formula; symmetry; case; method; remark; result
Re3B; Cmcm; -; HSE06; "not checked against measurements; the lattice has imaginary phonons at 295 K in one or more functionals"; "Sharvin conductance per unit area through the (111) plane 0.899 ×10¹⁵ S/m²; ballistic conductance per area, mean over all planes 0.793 ×10¹⁵ S/m²"
short-circuited Pt(110)/wurtzite AlN(0001)/Pt(110) capacitor; -; 8 cation planes thick, fcc Pt strained to fit the film, abrupt single-domain model; LDA on r²SCAN+rVV10 geometries; "not checked against measurements; an electrode reconstructed"; out-of-plane E-field in the film (negative if depolarizing) -0.9 MV/cm
Ru2Si; Pnma; point defect v(Si); r2SCAN; "not checked against measurements; its lowest form is Ru vacancy plus Ru on Si's site"; "migration volume ΔVm along [010] -0.7 Å3; attempt frequency for hops along the b axis (Vineyard theory) 250 THz; magnitude of the imaginary frequency at the saddle point along b 2.9 THz"
A15 V3As; Pm-3n; r2SCAN structure; r²SCAN + SOC + Boltzmann transport with a constant mean free path; not checked against measurements; "orbital magnetoresistance with the field perpendicular to the current (three-axis average, field × mean free path = 100 T nm) 4.4 %; orbital magnetoresistance with the field perpendicular to the current (three-axis average, field × mean free path = 1000 T nm) 95 %; longitudinal Lorentz-force magnetoresistance Δρ/ρ0 (three-axis mean, B × mean free path = 100 T nm) 1.3 %; longitudinal Lorentz-force magnetoresistance Δρ/ρ0 (three-axis mean, B × mean free path = 1000 T nm) 16 %"
CH2CHO_ads on molybdenum (321); -; -; rev-vdW-DF2; this method missed its lab check; formation energy w.r.t. CH4(g) + H2O(g) + H2(g) 0.36 eV
CH3CH2CH2CH3(ads) → CH3CH2CH2CH2(ads) + H(ads) on hexagonal MoSi2(10-11) (Si termination); -; -; r²SCAN+rVV10//rev-vdW-DF2; not checked against measurements; ΔE of reaction with adsorbates at infinite separation -0.49 eV
HfZrO4; P21; point defect Si(Hf), an ordered alloy, with the pure elements as reservoirs; r²SCAN with HSE06 band edges; not checked against measurements; "defect formation energy E^f for a mid-gap Fermi level 4.78 eV; equilibrium charge state for a mid-gap Fermi level 0.00 e"
a shorted capacitor of wurtzite Al0.67Sc0.33N (0001) between Si-ended CoSi2(111) electrodes; -; 8 cation planes thick, ordered alloy with zigzag chains of the rarer cation, fluorite-type CoSi2 strained to fit the film, abrupt single-domain model, planes counted from the interface that the polarization points away from; r²SCAN+rVV10; "not checked against measurements; an electrode reconstructed"; "out-of-plane polar cation–anion displacement in cation layer 7 0.50 Å; out-of-plane polar cation–anion displacement in cation layer 8 0.55 Å"